Si–H bond cleavage in Si(OH)F2-H by F⁻ in aqueous solution (explicit solvation by 3 further H2O, 1 mol dm⁻³ etchant, by an associative mechanism) was studied in r2SCAN-D4/SMD//B3LYP-D4 (remark: this method missed its lab check; the change with temperature is unreliable), where its log10 of the Eyring rate per bond in s⁻¹ (80 °C, 1 mol/L of etchant) equals 0.9. A Ga atom (bonded to 4 O; 2.41 Å from the defect) at interstitial H (charge -1; as a hydroxyl; nearest metals Ga at 2.4 Å, In at 2.6 Å, In at 2.7 Å, Ga at 2.7 Å and Ga at 2.9 Å) in a-InGaZnO4 at a low density of 5.53 g/cm³ was studied in HSE06 on r2SCAN geometries (remark: such values missed their lab check; a learned potential made the glass; metals trap two of the electrons, and in HSE06 such forms are almost never as stable as charge +1), where its quadrupole coupling C_Q of ⁷¹Ga equals 17.4 MHz. Within LAK + defect scattering theory, a N interstitial defect in AuAl (P2_1/m, No. 11) (β = 92°) (remark: not checked against measurements) is found to have a residual resistivity in the dilute limit (averaged over directions) of 21.9 μΩ cm per at.%. Nb2OsB2 (P4/mnc) (r2SCAN structure) was studied in PBEsol + Boltzmann transport with a constant mean free path (remark: not checked against measurements), where its transverse orbital magnetoresistance Δρ/ρ (averaged over three axes, with field times mean free path at 100 T nm) equals 4.0 %, its transverse orbital magnetoresistance Δρ/ρ (averaged over three axes, with field times mean free path at 1000 T nm) equals 95 %, its longitudinal orbital magnetoresistance Δρ/ρ (averaged over three axes, with field times mean free path at 100 T nm) equals 1.9 % and its longitudinal orbital magnetoresistance Δρ/ρ (averaged over three axes, with field times mean free path at 1000 T nm) equals 28 %. Within r2SCAN+rVV10, the etch step (*Si)2(*SiBr)SiBr + H(g) → Si-H-Si, with the radical bridging the two atoms whose bond has parted (H• breaking the Si-Si back bond) on Si(100)(2×1)-Br, one Br atop each dimer atom (surface area of 1.18 nm² per cell) (remark: not checked against measurements) is found to have an adsorption energy before reaction (negative if bound) of -0.09 eV and a reaction energy (from the separated reactants to the product) of -0.84 eV. Within scalar-relativistic r2SCAN, a free pair of neutral rhenium atoms (in the lowest electronic state located) is found to have an energy of the next electron configuration found above the lowest (1 Å apart) of 0.31 eV, an energy of the next electron configuration found above the lowest (1.1 Å apart) of 0.26 eV, an energy of the next electron configuration found above the lowest (1.2 Å apart) of 0.15 eV, an energy of the next electron configuration found above the lowest (1.3 Å apart) of 0.02 eV, an energy of the next electron configuration found above the lowest (1.4 Å apart) of 0.06 eV and an energy of the next electron configuration found above the lowest (1.5 Å apart) of 0.10 eV. Within ωB97M-V//ωB97X-D3(BJ), gaseous PhSH (name: benzenethiol) is found to have a C 2p share of the orbital emptied by vertical ionization of 55 %, a S 3p share of the orbital emptied by vertical ionization of 43 % and a root-mean-square radius of the orbital emptied by vertical ionization of 2.2 Å. Within r2SCAN ΔSCF on r2SCAN+rVV10 geometries, an F atom (bonded to Si of the surface) of reacted BF3 (split into CH3BF2 (with CH3 from the slab, with no bond to the surface) and F (on Si)) on amorphous SiO2 with a surface Si-CH3 density of 4.1 nm⁻² (adsorbed at a surface density of 0.69 × 10¹⁴ per cm²) (remark: its lab check passed, but had no case like this; one small patch, and a learned potential made the glass; other products may be lower) is found to have a core-level F 1s binding energy (from the vacuum level of the adsorbate-free surface, calibrated to one measured line) of 691.69 eV. Within transition-state theory on r2SCAN+rVV10, the reaction Ge-O + H2 → Ge-H + H-O of one molecule with one Ge-O bond in GeO2 glass (one typical bond, r = 1.76 Å, θ(Ge–O–Ge) = 126°, nearest neighbors of attacked Ge: 4 O, of leaving O: 2 Ge) (remark: not checked against measurements; a learned potential made the glass; may be several orders of magnitude too high; reducing the cations instead may be far more favourable; no tunnelling or back reaction) is found to have a log10 of the rate constant in s⁻¹ (once the molecule is beside the bond, 25 °C) of -24.6 and a log10 of the rate per bond in s⁻¹ (in equilibrium with the gas at 1 bar, 25 °C) of -28.2. a free-standing (111) film of 5 cation layers cut from polar orthorhombic (Pca21) Hf0.5Zr0.5O2 (polar axis c, Hf and Zr in alternate planes, with 2 × (OH⁻ added on the positive face and H⁺ added on the negative face) per 45 Å² cell) was studied in r2SCAN+rVV10 (remark: not checked against measurements; it may have no barrier to the lower form; only metastable), where its polar displacement in the film's middle as a share of the bulk's (along the bulk's direction) equals 192 %, its polar displacement of the cations relative to the anions in the film's middle (in-plane magnitude) equals 0.450 Å and its polar displacement of the cations relative to the anions in the film's middle (toward the positive face) equals 0.322 Å. a single Mo adatom at a close-packed step, with Ag in every second site of its edge, of Mo(110) was studied in RPBE (remark: the same calculation in r2SCAN+rVV10 missed its lab check on metal adatoms; the adatom is metastable, as it's lower once it enters or rearranges the surface; the added element's arrangement is assumed), where its adsorption energy at the step's foot, from the free atom (negative if bound) equals -5.188 eV. the reactant complex of the gas-phase ligand exchange SiH3N(CH3)2 + Zn(C2H5)2 → SiH3CH2CH3 + Zn(N(CH3)2)(C2H5) (spin singlet) was studied in ωB97X-D3(BJ), where its Si-N distance (bond that the reaction breaks) equals 1.76 Å, its Si-N Mayer bond order (bond that the reaction breaks) equals 0.95, its Zn-C distance (bond that the reaction breaks) equals 1.98 Å, its Zn-C Mayer bond order (bond that the reaction breaks) equals 0.96, its Si-C distance (bond that the reaction forms) equals 3.46 Å and its Si-C Mayer bond order (bond that the reaction forms) equals 0.03. Within RPBE//rev-vdW-DF2, MoOCl2(ads) on Mo5Si3(110) with Si termination (remark: the same calculation in rev-vdW-DF2 missed its lab check) is found to have an adsorption energy (negative if bound) of -2.27 eV and a formation energy (against Mo(s), HCl(g), H2O(g) and H2(g)) of -1.69 eV. Within RPBE//r2SCAN+rVV10, the reaction SiH4(g) → SiH3* + H* (dissociative adsorption) at neighbouring atoms of two dimers in one row (bare Ge and bare Ge) on clean Ge(001)-2×1 (2.56 nm² cell) (remark: r2SCAN+rVV10 missed its lab check on barriers; a lower path may exist) is found to have an activation barrier (from the adsorbed state) of 0.48 eV, a transition-state energy (relative to the separated reactants) of 0.70 eV, a reverse barrier of 1.34 eV and an overall barrier (largest rise from any state to a later one) of 0.70 eV. CHCHCHCHCHCHCCH adsorbed on Cu(111) was studied in r2SCAN+rVV10//rev-vdW-DF2 (remark: the same calculation in rev-vdW-DF2 missed its lab check), where its formation energy (against CH4(g) and H2(g)) equals 11.18 eV. Within PBEsol, the Si–vacancy pair in diamond (carbon) (lowest-energy structure on the migration pathway) (remark: the same calculation in r2SCAN missed its lab check) is found to have a relaxation volume (charge -2, Fermi level at the valence band top) of 3.0 Å³ and a relaxation volume (charge -2, Fermi level at the conduction band bottom) of 1.4 Å³. OH adsorbed on single-layer WSe2 without a substrate (molecular adsorbate, areal density 0.66 nm⁻²) was studied in r2SCAN+rVV10, where its net Bader charge on the adsorbate equals -0.35 e, its vacuum level shift on adsorption equals 0.06 eV and its magnitude of the adsorbate's Hirshfeld spin moment equals 0.50 μB. charge-compensated La-doped tetragonal HfO2 (P42/nmc) with La on 6.25% of cation sites and vacancies on 1.56% of O sites (film constrained in plane to the (111) net of the polar phase, biaxially strained by +1%, own lowest-energy orientation, alloy modeled by one Hf30La2O63 SQS) was studied in r2SCAN+rVV10 (remark: the tetragonal cell is distorted, and is tetragonal only on average), where its mean Bader charge of La equals 2.16 e, its mean Bader charge of Hf equals 2.73 e and its mean Bader charge of O equals -1.37 e. chain-C6 adsorbed on Si-terminated CoSi2(111) (chain-C6: a chain of bare carbon atoms) was studied in r2SCAN+rVV10//rev-vdW-DF2 (remark: the same calculation in rev-vdW-DF2 missed its lab check; the surface itself rearranges), where its formation energy (against CH4(g) and H2(g)) equals 12.68 eV. SiH(NMe2)3 adsorbed on amorphous Si3N4 with 4.3 NH2 and 4.3 NH per nm² (coverage 0.86 per nm², intact) was studied in ωB97M-V//r2SCAN+rVV10 (remark: not checked against measurements; one small patch, and a learned potential made the glass; the surface is metastable, as it has a lower form), where its adsorption energy (negative if bound) equals -0.91 eV. Within r2SCAN+rVV10, Et2O adsorbed on hydroxylated α-Al2O3(0001), with 15.3 bridging OH per nm² (molecular adsorbate, areal density 0.73 nm⁻²) is found to have a net Bader charge on the adsorbate of 0.02 e and a vacuum level shift on adsorption of 0.07 eV. Within B2GP-PLYP-D3(BJ)//ωB97X-D3(BJ), the gas-phase dissociation AlHEt → AlEt + H (remark: not checked against measurements) is found to have a bond dissociation energy at 0 K of 1.98 eV. Si0.5Ge0.5(100)-(2×1), with one H on each dimer atom, after replacing 6.5 H per nm² by Cl (1.23 nm² cell) was studied in HSE06//r2SCAN+rVV10 (remark: one random arrangement of the alloy; r2SCAN+rVV10 missed its lab check on level shifts), where its shift of the vacuum level from the unmodified surface (against the potential deep in the slab) equals 1.44 eV. Within PBEsol, Mn substituting for Al at the Σ5 (310)[001] symmetric tilt grain boundary in CsCl-type RuAl (1.18 solute atoms per nm²) is found to have a magnetic moment of the Mn solute of 3.14 μB.